DFT results

Crystal, Symmetry, Method, Result
tetragonal Ta2WSi2, P4/mbm, r²SCAN, shear modulus 137 GPa; Young's modulus 346 GPa; Poisson ratio 0.26; density 13.2 g/cm³; hydrostatic bulk modulus 239 GPa; universal anisotropy index 0.28
LiVO(PO4)·2H2O, Cmce, r2SCAN+U, gap slope with pressure 5.2 meV/GPa; theoretical gap slope with log volume -0.34 eV; theoretical least direct gap slope with log volume -0.36 eV; log moment slope with log volume 0.10; hydrostatic bulk modulus 65.2 GPa